Crystal & Symmetry & System & Theory & Remark & Result \\
\hline
C interstitial near the SiO$_2$/4H-SiC(1$\bar{1}$00) interface & - & 0.2 Å into the 4H-SiC from interface 1, bonded to 1 C + 1 O at charge +2, bonded to 1 C + 1 O + 1 Si at charge -4 & HISS & one site in one model; shallow levels aren't counted; includes a wider rearrangement of the stack; probably a metastable form; its depth differs with its charge & equilibrium defect charge at E$_F$ − E$_V$ = 0, referenced to the 4H-SiC valence band 2 e; thermodynamically stable charge state with the Fermi level at the 4H-SiC CBM -3 e \\
reaction MoCp(CO)2(NO)(g) + 2 HCHO(g) → Mo(s) + CO2(g) + 2 C2H2(g) + HCN(g) + 3 CO(g) + 2 H2(g) & - & - & CCSD(T) with measured sublimation enthalpies & - & reaction enthalpy ΔH at T = 298 K 3.07 eV \\
monoclinic HfO2 & P21/c & Mg on Hf's site, in its lowest form at each charge & DFT (r2SCAN) & not checked against measurements & trace of the relaxation volume tensor for q = -2, E$_F$ at the VBM 2.8 Å3; relaxation volume of the defect with charge -2, electron chemical potential at the CBM 1.0 Å3; change in formation energy per unit tensile biaxial strain in the (001) plane for charge state -2 with the Fermi level at the valence band maximum -50 meV/%; strain coefficient of the formation energy for uniaxial stress along [100], tension positive, charge state q = -2, E$_F$ = VBM -89 meV/% \\
wurtzite ZnO & P63mc & Cu on Zn's site next to interstitial H, charge 0, atom: O with 1 H at 0.99 Å and 3 Zn at 2.03 to 2.04 Å, 1.0 Å from the defect & PBEsol ΔSCF on r2SCAN geometries & such values missed their lab check & change in oxygen 1s binding energy from its perfect-crystal value 1.46 eV \\